With PBEsol, we obtain for CaNi2Si (P63/mmc) (r2SCAN structure) an average carrier speed at the Fermi level of 6.10 ×10⁵ m/s.
Calculations on germanium triphosphide (R-3m, rhombohedral) (r²SCAN geometry) with r²SCAN + spin-orbit coupling yield an average carrier speed at the Fermi level of 8.53 ×10⁵ m/s.
Calculations on anti-ThCr2Si2-type La2BiO2 (r²SCAN geometry) with PBEsol yield an average carrier speed at the Fermi level of 9.46 ×10⁵ m/s.
Calculations on P1 Pd5 Sn1 (P4/mmm, tetragonal) (r²SCAN geometry) with LAK yield an average carrier speed at the Fermi level of 6.18 ×10⁵ m/s.
With PBEsol, we obtain for Nb3 S6 Sn1 (P63/mcm, hexagonal) (r²SCAN geometry) an average carrier speed at the Fermi level of 3.72 ×10⁵ m/s.
With PBEsol, we obtain for Al1 Lu2 Si2 (Immm, orthorhombic) (r2SCAN-relaxed structure, a < b < c) an average carrier speed at the Fermi level of 5.86 ×10⁵ m/s.
With LAK, we obtain for Cu4 In1 Mg1 (F-43m, cubic) (r²SCAN geometry) an average carrier speed at the Fermi level of 8.26 ×10⁵ m/s.
With r²SCAN + spin-orbit coupling, we obtain for Cu1 Lu1 Sb2 (P4/nmm, tetragonal) (r²SCAN geometry) an average carrier speed at the Fermi level of 9.74 ×10⁵ m/s.
With LAK, we obtain for As1 Nb1 Si1 (P4/nmm, tetragonal) (r²SCAN geometry) an average carrier speed at the Fermi level of 4.74 ×10⁵ m/s.
With LAK, we obtain for Bi1 O4 Re1 (Cmcm, orthorhombic) (DFT-r2SCAN optimised structure, a0 < c0 < b0) an average carrier speed at the Fermi level of 6.54 ×10⁵ m/s.
With LAK, we obtain for Nb2Te3 (C2/m) (r2SCAN structure, axes b < c < a) (remark: without dispersion, so weakly bound layers or chains may lie too far apart) an average carrier speed at the Fermi level of 2.41 ×10⁵ m/s.
Calculations on Co1 Ga5 Lu1 (P4/mmm, tetragonal) (r²SCAN geometry) with r2SCAN yield an average carrier speed at the Fermi level of 7.88 ×10⁵ m/s.
With HSE06, we obtain for Y3Pt2Ga9 (Immm) (r2SCAN structure, axes a < b < c) an average carrier speed at the Fermi level of 7.71 ×10⁵ m/s.
With r2SCAN, we obtain for In11 La5 Ni6 (Cmmm, orthorhombic) (relaxed using the r2SCAN functional, c the shortest axis and b the longest) an average carrier speed at the Fermi level of 3.60 ×10⁵ m/s.
Calculations on As1 Pt1 Sr1 (P63/mmc, hexagonal) (r²SCAN geometry) with HSE06 yield an average carrier speed at the Fermi level of 8.30 ×10⁵ m/s.
With r2SCAN, we obtain for Al1 Au2 Zr3 (Fd-3m, cubic) (r²SCAN geometry) an average carrier speed at the Fermi level of 2.11 ×10⁵ m/s.
Calculations on Al5 W1 (P6322, hexagonal) (r²SCAN geometry) with r²SCAN + spin-orbit coupling yield an average carrier speed at the Fermi level of 8.04 ×10⁵ m/s.
Calculations on Ir1 Si1 Ti1 (Pnma, orthorhombic) (r²SCAN geometry, b < a < c setting) with r2SCAN yield an average carrier speed at the Fermi level of 2.25 ×10⁵ m/s.
With LAK, we obtain for CaCu2Si2 (I4/mmm) (r2SCAN structure) an average carrier speed at the Fermi level of 8.71 ×10⁵ m/s.
Calculations on SrPt5 (P6/mmm) (r2SCAN structure) with r2SCAN yield an average carrier speed at the Fermi level of 5.99 ×10⁵ m/s.
Calculations on Ga8 Rh3 Y3 (Immm, orthorhombic) (r2SCAN-relaxed structure, a < b < c) with PBEsol yield an average carrier speed at the Fermi level of 3.71 ×10⁵ m/s.
With PBEsol, we obtain for Ag3 Ca5 (I4/mcm, tetragonal) (r²SCAN geometry) an average carrier speed at the Fermi level of 4.23 ×10⁵ m/s.
Calculations on LuRuB4 (Pbam) (r2SCAN structure, axes c < a < b) with r2SCAN yield an average carrier speed at the Fermi level of 5.03 ×10⁵ m/s.
Calculations on Au2 Ca2 Pb1 (P4/mbm, tetragonal) (r²SCAN geometry) with r²SCAN + spin-orbit coupling yield an average carrier speed at the Fermi level of 7.39 ×10⁵ m/s.